Calculated properties

We ran DD-PBE0 on HSE06 geometries on Ca on Al's site next to Si on Al's site in wurtzite AlN in P63mc (charge +1, spin 1/2, about C1 symmetry, nucleus: Al with 4 N at 1.86 to 1.90 Å, 1.9 Å from the atom with the most spin, the lower in isotropic coupling's size of 2 such) and found that its e²qQ/h of ²⁷Al is 6.49 MHz and its local spin population from Voronoi analysis is -0.004 electrons. When a Zn–Y defect pair (Zn_Al–Y_Al) in α-Al₂O₃ (charge 0, spin 1/2, about C1 symmetry, nucleus: Al with 6 O at 1.84 to 1.98 Å, 1.87 Å from the atom with the most spin) is calculated with hybrid DFT (HSE06), the e²qQ/h of ²⁷Al is -2.12 MHz, the EFG asymmetry parameter η is 0.63, the local spin population from Voronoi analysis is -0.007 electrons, the s contribution to the site's PAW-sphere spin magnetisation is -0.002 electrons, the site-projected net spin of p character (PAW sphere) is -0.004 electrons and the Nd↑ − Nd↓ in the atom's PAW sphere is -0.001 electrons. We ran hybrid DFT (HSE06) on an O–Al defect pair (Oᵢ–Al_Y) in cubic Y₂O₃ in Ia-3, #206 (charge +1, spin 1/2, on the Y site with 6 O at a mean 2.28 Å, about C1 symmetry, nucleus: Al with 5 O at 1.82 to 2.09 Å, part of the defect, 3.03 Å from the atom with the most spin) (remark: this charge is never the stable one) and found that its e²qQ/h of ²⁷Al is -6.80 MHz, its EFG asymmetry parameter η is 0.62, its local spin population from Voronoi analysis is -0.004 electrons, its s contribution to the site's PAW-sphere spin magnetisation is -0.001 electrons, its site-projected net spin of p character (PAW sphere) is -0.001 electrons and its Nd↑ − Nd↓ in the atom's PAW sphere is -0.001 electrons.